Calculated properties

Mn5CoPd3Pt [P4mm]; MACE-MPA-0 (machine-learned potential); formation enthalpy -0.21 eV per atom
RhCo7 [Fm-3m]; PBEsol+SOC; calculated bandgap energy 0.00 eV
Li2MoF6 [P312], -0.5% biaxial strain in the (0001) plane; DFT-HSE06; largest local spin magnetic moment μ_spin 1.768 μ_B
Zr6IrBiSb [P-62m]; PET-OMat-S (machine-learned potential); bulk modulus 108 GPa
MnCoZn2 [I4/mmm], pressurized to 3 GPa; DFT-r2SCAN; mean atomic volume 12.5 A^3/atom
Zr2PdAu3 [P4mm]; DFT (LDA); density of electronic states g(E) within roughly 0.2 eV on either side of the Fermi level 0.446 states/eV per atom
CrPt5 [Pm], +1.2% uniaxial strain along [010]; DFT-HSE06; magnetic moment 0.00 Bohr magnetons per atom
Ag2POF5 [Imm2]; DFT-HSE06 (remark: doubtful: two programs disagree under PBEsol); hole eff. mass (directional harmonic avg.) 8.590 mₑ
TiInSn [Cmcm], fixed ZrInSn cell; PBEsol+DMFT; long-time d-shell moment in the paramagnet (maximum over sites) 0.297 μ_B; highest instantaneous on-site magnetic moment of the d electrons 1.718 μ_B; quasiparticle mass renormalisation 1.276
Ag4SiGeS6 [Cm], pressurized to 2 GPa; DFT-r2SCAN; mean atomic volume 20.9 A^3/atom
PbGa2 [I4/mmm]; DFT-r2SCAN (remark: doubtful); mean carrier speed at the Fermi energy 13.04 10⁵ m/s
1T-vanadium(IV) telluride, uniaxial strain ∥ [0001]: +1%; rev-vdW-DF2; E(ε) − E(0) 0.153 meV atom⁻¹; uniaxial stress (tension positive) 0.170 GPa